Computed values

PBE gives a two-dimensional (2D) nanosheet of GaIn<sub>5</sub>Se<sub>6</sub> (remark: doubtful: it includes the strain energy of another functional's geometry) an alloy formation energy referenced to the corresponding GaSe and InSe sheets of 4.525 meV per atom.
HSE06 predicts that a two-dimensional (2D) nanosheet of GaIn<sub>2</sub>Se<sub>3</sub> (remark: doubtful: it includes the strain energy of another functional's geometry) has an alloy formation energy referenced to the corresponding GaSe and InSe sheets of 5.107 meV per atom.